Simulation summary

According to r2SCAN with HSE06 band edges, Cd on AlGaSb2(001) (remark: this method failed a lab check: a barrier's change between two contacts on one III–V crystal; this method failed a lab check: a barrier's change between two nitrides or other such compounds on Si or Ge) has an n-type barrier height of 0.66 eV and a p-type barrier height of 0.18 eV.

At the r2SCAN+rVV10 with HSE06 band edges level, a trigonal Pr2O2Se (0001)/trigonal Te (10-10) heterostructure (remark: 4f levels left out) shows a barrier height for holes going from Pr2O2Se to Te of -0.56 eV and a barrier height for electrons going from Te to Pr2O2Se of 2.03 eV.

At the r2SCAN+rVV10 level, tetragonal ZrO2 (100) covered by TaN (10-11) (P-62m) shows a minimum interfacial distance of 2.03 Å and an interface dipole of 1.33 eV.

At the r2SCAN with hybrid band edges level, the interface between Zn0.8Y0.2O1.1 and GaN (remark: a learned potential made the glass; this method failed a lab check: barrier for electrons) shows a CBO (Zn0.8Y0.2O1.1 relative to GaN) of -0.121 eV.